DFT results

compound & symmetry & theory & net magnetization [μ_B/atom] \\
\hline
InNbF8 & P-1 & optB86b-vdW & 0.00 \\
ScSb$_{3}$Se$_{6}$ & P2$_{1}$/c & r²SCAN+rVV10 & 0.00 \\
Fe15Co12Cu2Ga3 & P4/mmm & r²SCAN & 1.94 \\
Mg$_{2}$Ti$_{3}$Ta$_{4}$N$_{9}$ & R$\bar{3}$m & r²SCAN & 0.03 \\
KBa2AlO4 & Pnma & r²SCAN & 0.00 \\
Pb$_{2}$Sc$_{4}$N$_{3}$ & P$\bar{3}$m1 & r²SCAN & 0.00 \\
Hf$_{4}$Pb$_{2}$C$_{3}$ & P$\bar{3}$m1 & r²SCAN & 0.00 \\
Mn2TaSi & Fm-3m & r²SCAN+rVV10 & 0.25 \\
B$_{6}$AsP$_{5}$ & C222 & r²SCAN & 0.00 \\
Lu$_{15}$Co$_{16}$Ni$_{17}$ & F$\bar{4}$3m & r²SCAN & 0.46 \\
LuAg$_{3}$Sc$_{2}$S$_{6}$ & P31m & r²SCAN & 0.00 \\
Li$_{2}$CdSiO$_{4}$ & I$\bar{4}$2m & r²SCAN & 0.00 \\
Mn4Co5Si4 & P-43m & r²SCAN & 0.65 \\
Sc$_{2}$FeCo$_{5}$Si$_{2}$ & P4/mbm & r²SCAN & 0.70 \\
CoSn$_{3}$O$_{7}$ & P$\bar{1}$ & r²SCAN & 0.00 \\
CdAs2 & I4122 & HSEsol & 0.00 \\
NaSbSe$_{2}$ & P2$_{1}$/c & r²SCAN+rVV10 & 0.00 \\
Ta$_{4}$Se$_{9}$ & Cm & r²SCAN+rVV10 & 0.00 \\
Mg$_{3}$Cd$_{4}$Zn$_{8}$SnSe$_{16}$ & Pm & HSEsol & 0.00 \\
Sr3AlN3 & C2/m & r²SCAN+rVV10 & 0.00 \\
Lu$_{2}$IrAl$_{3}$ & P6$_{3}$/mmc & r²SCAN & 0.00 \\
Ba$_{4}$Zn$_{5}$As$_{4}$O$_{3}$ & Pmna & r²SCAN+rVV10 & 0.00 \\
K$_{2}$BiSbTe$_{4}$ & R$\bar{3}$m & r²SCAN & 0.00 \\
NbPtAl & Imma & r²SCAN & 0.00 \\
PdHfF$_{8}$ & C2/m & r²SCAN+rVV10 & 0.00 \\
Na2Si6O13 & C2/c & r²SCAN & 0.00 \\
β-FeB$_{4}$O$_{7}$ & - & r²SCAN+U & 0.00 \\
Sc$_{2}$B$_{2}$I & P6$_{3}$/mmc & r²SCAN & 0.00 \\
Se$_{3}$O$_{4}$ & R$\bar{3}$ & r²SCAN & 0.00 \\
CsSr3Nb8O16 & P-1 & r²SCAN & 0.00 \\
Ag$_{4}$CdGe$_{2}$S$_{7}$ & Cc & r²SCAN & 0.00 \\
MnW4(NO)(N3)23 & P1 & r²SCAN+rVV10 & 0.00 \\